Simulation summary

| crystal | symmetry | theory | result |
|---|---|---|---|
| CaPdBi | Pnma, orthorhombic | PBE | formation energy -0.8 eV/atom |
| RbVP2S7 | C2 | r2SCAN | net spin moment 0.0 Bohr magnetons per atom |